Simulation summary

Co<sub>2</sub>ZnAl<sub>3</sub>(101) surface (P4/mmm, tetragonal), 10.9 Å thick layer
functional: TASK
magnetic moment per atom: 0.2 μB/atom

USn<sub>3</sub>(111) surface (Pm-3m, cubic), 5.2 Å thick layer
functional: hybrid DFT (HSE06)
remark: not the ground state; doubtful
magnetic moment per atom: 0.8 μB/atom